DFT results

Crystal; Space group; Method; Cell volume per atom [Å3/atom]
orthorhombic Er2NiSn6; Cmmm; DFT (r2SCAN); 23.9
trigonal TlHfTe2; P3m1; DFT (r2SCAN); 33.4